Computed values

Formula; Space group; Case; Theory; Result
Sc2Ir; Fd-3m; r2SCAN structure; r2SCAN; "areal ballistic conductance for transport normal to the (001) plane 0.245 ×10¹⁵ S/m²; areal ballistic conductance for transport normal to the (110) plane 0.253 ×10¹⁵ S/m²; areal ballistic conductance for transport normal to the (111) plane 0.254 ×10¹⁵ S/m²"
LaPdSn; Pnma; r2SCAN-optimized geometry with lattice parameters b < a < c; LAK; areal ballistic conductance for transport normal to the (111) plane 0.401 ×10¹⁵ S/m²